DFT results

formula  symmetry  system  method  result
Pb6 S1 Se1 Te4  Cm  -  MACE-MPA-0 (machine-learned potential)  volume per atom 33.2 Å3/atom
Ca1 Cr2 S4  P2/m  up-up-down magnetic order  SOGGA11-X  calculated electronic band gap 3.78 eV
NbCu7  Fm-3m  on the lattice of CrCu7  DFT (LDA)  density of electronic states g(E) within roughly 0.2 eV on either side of the Fermi level 0.982 states/eV per atom
MnTe2 (manganese ditelluride)  C2/m  -  PBEsol+DMFT  largest screened d-shell local moment in the paramagnetic phase 3.078 μB; largest unscreened (instantaneous) d-shell local moment 3.317 μB
Li2CdSn  F-43m  -  DFT (PBEsol)  density of electronic states g(E) within roughly 0.2 eV on either side of the Fermi level 0.101 states/eV per atom; G_Hill 22.93 GPa; isotropic Young's modulus in the Voigt–Reuss–Hill (VRH) scheme 58.62 GPa; C11 54.86 GPa; C12 38.65 GPa; C44 44.50 GPa
Al1 Fe3 Y2  R-3m  -  PET-OMat-S (machine-learned potential)  enthalpy of formation -0.17 eV atom⁻¹
InNbO4  P2/c  -2% biaxial strain in the (001) plane  AM05  average electron effective mass 1.14 mₑ
ordered Cs0.5Li0.5O  C2/c  -  DFT (r2SCAN)  enthalpy of formation -1.33 eV atom⁻¹
S1 Se1 Ta1  -  two-dimensional crystal, at the lattice parameters of MoSSe  DFT (r2SCAN)  average distance from each atom to its closest neighbor 2.479 Å; vertical distance between the top and bottom atoms 3.304 Å; avg. NN distance at the Ta site (6 neighbors) 2.501 Å
Ru4CoAu4  I4/mmm  -1.2% biaxial strain in the (100) plane  PBEsol+DMFT  largest screened d-shell local moment in the paramagnetic phase 1.559 μB; largest unscreened (instantaneous) d-shell local moment 1.857 μB; quasiparticle mass enhancement 2.107
Ag1 Au1 Ga2 S4  P222_1  -  DFT (PBEsol)  volume per atom 20.8 Å3/atom
Zr6RuSi2  P-62m  -  DFT (PBEsol)  K0 133 GPa